First-principles data

[HSE06 trap levels in multiphonon rate equations with Poisson's equation] threefold F in HfO2, 3 nm on 1.6 nm of SiO2 with a dipole of −0.2 V: log₁₀ ΔVGS(th) (mV) = -0.465